DFT results

Crystal  System  Functional  Remark  ¹⁷O quadrupolar coupling constant C_Q [MHz]
InGaZnO4 (amorphous, low density, 5.53 g/cm³)  O atom (bonded to 1 Ga and 3 Zn; 2.65 Å from the defect) at interstitial H (charge -1; as H on metal; nearest metals Zn at 1.8 Å, In at 1.9 Å, Ga at 2.6 Å, Zn at 2.7 Å and Ga at 3.4 Å)  HSE06 on r2SCAN geometries  such values missed their lab check; a learned potential made the glass; usually not the lowest form at this charge; the sign means little, as η is near 1  1.59